Calculated properties

| Compound | Theory | Remark | Energy at the step's foot relative to the terrace [eV] |
|---|---|---|---|
| Mg/Cu(100), single adatom at a close-packed step | RPBE | - | -0.398 |
| Mn monomer at an A step (square microfacet) on Pt(111) | r2SCAN+rVV10 | the slab's magnetism may be an artefact | -0.980 |